Simulation summary

Task: estimate the r2SCAN meta-GGA result for NaRh2NbO6 in P63/m, #176.
Answer: density 6.07 g/cm³, energy above competing phases 47 meV/atom and cohesive energy 5.31 eV/atom

Task: estimate the r2SCAN+rVV10 result for Sr5P2O2 in Pbam.
Answer: density 4.04 g/cm³, energy above competing phases 36 meV/atom and cohesive energy 4.55 eV/atom

Q: What does r2SCAN+U give for CoSc2ZrO6 in Pna21?
A: The density is 4.57 g/cm³ and the energy above competing phases is 49 meV/atom.

Q: What does r2SCAN+rVV10 give for Co2FeRuS5 in C2/m, #12?
A: The density is 5.37 g/cm³, the energy above competing phases is 152 meV/atom, the cohesive energy is 4.55 eV/atom and the states at Fermi level is 0.08 per eV per atom.

Task: estimate the r2SCAN meta-GGA result for CeTh2P2N2 in R-3m.
Answer: density 7.80 g/cm³, energy above competing phases -8 meV/atom and cohesive energy 6.41 eV/atom

Task: estimate the r2SCAN meta-GGA result for HfFeCu2 in P1, #1.
Answer: density 10.90 g/cm³, energy above competing phases 19 meV/atom, cohesive energy 4.88 eV/atom and states at Fermi level 0.52 per eV per atom

Q: What does r2SCAN+rVV10 give for LiScTe2 in P-3m1, #164?
A: The density is 4.99 g/cm³, the energy above competing phases is -52 meV/atom and the cohesive energy is 4.11 eV/atom.

Q: What does r2SCAN+U give for CaV4O9 in P4/n, #85?
A: The density is 3.73 g/cm³ and the energy above competing phases is 6 meV/atom.